Calculated properties

extra W atom in phosphosilicate glass with one P to eight Si, Fermi level at mid-gap by r2SCAN+rVV10 on r2SCAN geometries (remark: not checked against measurements; the glass is a bond-switching model; no lower charge was tried) → most stable charge state 0.00 e
amorphous In-Zn-O with In:Zn = 1:3, O atom (bonded to 4 Zn; 3.24 Å from the defect) at an O vacancy with one H 2.2 Å away (charge -1; as H on metal; the missing O was bonded to 1 In and 3 Zn; the metals nearest to the vacant site are Zn at 1.6 Å, In at 1.9 Å, Zn at 2.1 Å, Zn at 2.2 Å and Zn at 3.2 Å) by LAK on r2SCAN geometries (remark: such values missed their lab check; a learned potential made the glass; the structure isn't a minimum in HSE06; it may ionize in a larger cell; metals trap two of the electrons, and in HSE06 such forms are almost never as stable as charge +1) → C_Q(¹⁷O) -1.74 MHz
gaseous GaCpCl2, name: dichloro(cyclopentadienyl)gallium by G0W0@ωB97X-D3(BJ)//ωB97X-D3(BJ) (remark: not checked against measurements) → BE of occupied level 8 (levels counted from the highest, degeneracies grouped) 14.3 eV, BE of occupied level 9 (levels counted from the highest, degeneracies grouped) 14.3 eV, BE of occupied level 10 (levels counted from the highest, degeneracies grouped) 15.8 eV, BE of occupied level 11 (levels counted from the highest, degeneracies grouped) 18.0 eV, BE of occupied level 12 (levels counted from the highest, degeneracies grouped) 18.6 eV, BE of occupied level 13 (levels counted from the highest, degeneracies grouped) 23.0 eV
gaseous Ni(PF3)3, name: tris(trifluorophosphine)nickel by G0W0@ωB97X-D3(BJ)//ωB97X-D3(BJ) (remark: not checked against measurements) → BE of occupied level 13 (levels counted from the highest, degeneracies grouped) 38.5 eV, BE of occupied level 14 (levels counted from the highest, degeneracies grouped) 39.9 eV
amorphous Si2N2O with surface concentrations [NH2] = 1.7 nm⁻², [OH] = 3.4 nm⁻² and [NH] = 3.4 nm⁻², etch step (*O)2Si(OH)2 + H2O(g) + H2O(g) → (*O)Si(OH)3 + *OH + H2O(g) (H2O breaking the Si-O back bond, with a second H2O as the proton's relay; once the site has reacted with 1 H2O), at the Si that starts bonded to O at 1.61, O at 1.62, O at 1.64 and O at 1.65 Å, whose 1.65 Å bond breaks, 1.18 nm² cell by transition-state theory on HSE06-D3(BJ)//r2SCAN+rVV10 (remark: r2SCAN+rVV10 missed its lab check on barriers; a higher saddle may lie on the way; its edge-sharing tetrahedra may be unusually reactive; one patch of a glass that a learned potential made; one site of one small amorphous model; the reference surface relaxed to a lower form; the surface is metastable, as it has a lower form) → log₁₀ of the surface reaction rate constant k (s⁻¹) from the adsorbed state at 25 °C -11.2, log₁₀ of the surface reaction rate constant k (s⁻¹) from the adsorbed state at 250 °C -1.0, log₁₀ of the surface reaction rate constant k (s⁻¹) from the adsorbed state at 600 °C 4.4
short-circuited asymmetric capacitor of tetragonal BaTiO3 (001) (P4mm) on SrRuO3(001) with SrO termination, topped by Al(001), 17 cation planes thick, ending in TiO2, cubic perovskite SrRuO3 and fcc Al strained to fit the film, abrupt single-domain model, polarized away from the top interface by r2SCAN+rVV10 (remark: not checked against measurements) → bulk ⟨Δz⟩ (mean out-of-plane polar cation–anion offset) 0.14 angstrom
amorphous In-Ga-Zn-O (In:Ga:Zn = 5:1:6), Zn atom (with a share of the trapped electrons; neighbours O at 1.96, 2.04 and 2.07 Å; nearest metal Zn at 2.36 Å; 3.18 Å from the defect) at interstitial H (charge -1; as a hydroxyl; nearest metals Zn at 2.3 Å, In at 2.5 Å, Ga at 2.8 Å, In at 3.0 Å and Zn at 3.2 Å) by r2SCAN ΔSCF (remark: not checked against measurements; a learned potential made the glass; it may ionize in a larger cell; metals trap two of the electrons, and in HSE06 such forms are almost never as stable as charge +1; includes a lasting rearrangement of the glass; without the cell's charged background, about 0.2 eV higher per unit of positive charge) → Zn 2p binding energy relative to the average for zinc in the defect-free film -0.12 eV
layer of N adatoms on Mo(111), 9.7 N atoms/nm² by RPBE on rescaled rev-vdW-DF2 geometries (remark: the same calculation in rev-vdW-DF2 missed its lab check on pure metals; the layer reconstructs the surface, and other reconstructions may be lower) → layer adsorption energy per N atom, referenced to NH3(g) minus 3/2 H2(g), exothermic negative -0.14 eV
polar orthorhombic (Pca21) Hf0.5Zr0.5O2 with N on 3.12% of the anion sites and compensating vacancies on 1.56% of the O sites, (001) film at 0% biaxial strain, one quasi-random Hf16Zr16O61N2 cell, uniform polarization reversal with oxygen crossing the cation planes, through Pbcm by r2SCAN+rVV10 (remark: not checked against measurements) → switching barrier E_b 167.8 meV per formula unit, E_reversed − E_initial (dopants fixed in place) 18.1 meV per formula unit, c-axis spontaneous polarization, half the polarization change on switching 67.2 μC/cm²
bare tetragonal SrTiO3(001), TiO2-ended, ordered monolayer of the phosphonic acid C4H11O3P (R-PO(OH)2 → RPO3H* + H*, R = butyl, H* on a surface anion), 3.3 molecules per nm², 1 per cell by rev-vdW-DF2 (remark: this kind of calculation missed its lab check; such tilts were far too large) → inclination of the molecular tails to the surface normal 66 deg
nitrogen dangling bond with two Si neighbours and one Ga neighbour plus an added H atom, near the interface of Si3N4 grown on the polar faces of Al0.25Ga0.75N, 1.4 Å into the amorphous Si3N4 from interface 1, the metal face, (0001), of Al0.25Ga0.75N against Si3N4 by hybrid DFT (HSE06) (remark: one site in one model; the defect moves or rebonds away from this site; this method missed its lab check) → A_iso(14N) of the atom with the highest spin population, q = +1 21.2 MHz
orthorhombic titanium disilicide (TiSi2) (Cmcm, No. 63), Sc incorporated on the Si sublattice, the lowest of the inequivalent sites by optB86b-vdW on r2SCAN geometries (remark: not checked against measurements) → solution energy of Sc relative to bulk Sc and bulk Si 0.57 eV
4H-SiC(0001), with one H on each top Si atom, etch step (*C)SiF3 + HF(g) → *CH + SiF4(g) (HF breaking the last Si-C back bond; once the site has reacted with 2 HF), 0.98 nm² cell by r2SCAN+rVV10 (remark: on the hexagonally stacked one of this polytype's two terraces; other bonds change too; the saddle covers only a later part of the step) → zero-point energy correction to the barrier relative to the adsorbed reactant -0.10 eV, zero-point energy correction to the TS energy with respect to the isolated reactants -0.05 eV
gaseous nPrOH, name: 1-propanol by binary-encounter-Bethe (BEB) theory on G0W0 levels//ωB97X-D3(BJ) (remark: not checked against measurements) → incident electron energy at maximum ionization cross section 78 eV
zinc-blende gallium phosphide, missing P atom, net spin 1 μB at charge +2 and 0 μB at charge +1 by DFT (r2SCAN) (remark: one charge is never the lowest (negative U); one charge would lose its carrier to a band; such values missed their lab check) → effective phonon frequency ħΩ for charge state +2 in the +2/+1 configuration coordinate diagram 10 meV, lattice relaxation energy in charge state +1, starting from the relaxed structure of charge state +2 0.52 eV, Huang–Rhys S of the final charge state +1 after a vertical transition at the geometry of charge state +2 45, effective phonon frequency ħΩ for charge state +1 in the +2/+1 configuration coordinate diagram 11 meV, emission FWHM at 0 K for electron capture in charge state +2 0.16 eV
(101)-oriented alpha-cristobalite SiO2 with a silanol number of 4.9 OH/nm2 (all single silanols), reaction O-SiHCl2* + H2 → O-SiH2Cl* + HCl (co-reactant's ligand exchange; following O-H* + SiHCl3 → O-SiHCl2* + HCl; the grafted Si is bonded to one O of the surface), 1.63 nm² cell by transition-state theory on HSE06-D3(BJ)//r2SCAN+rVV10 with a CCSD(T) cluster correction (remark: r2SCAN+rVV10 missed its lab check on barriers) → common logarithm of the reaction rate in s⁻¹ per open site under 1 Torr of reactant gas at 100 °C -27.1, common logarithm of the reaction rate in s⁻¹ per open site under 1 Torr of reactant gas at 200 °C -20.5, common logarithm of the reaction rate in s⁻¹ per open site under 1 Torr of reactant gas at 300 °C -16.2, common logarithm of the reaction rate in s⁻¹ per open site under 1 Torr of reactant gas at 400 °C -13.2